Calculated properties

r²SCAN gives C2H3HgClN (space group P2_1/m) (remark: doubtful: it includes the strain energy of another functional's geometry) an E_f of 0.02 eV per atom.

LDA gives Co2RhAl3 (space group P4/mmm) a net magnetic moment μ of 0.00 μB per atom.

PBEsol+SOC gives CdIr2Sn2 (space group P-3m1) (+1% biaxial strain parallel to (0001)) a calculated band-gap energy of 0.00 eV.

GGA-PBEsol gives MoCo8 (space group I4/mmm) a softest optical mode frequency at q = 0 (negative if unstable) of 160.3 cm^-1.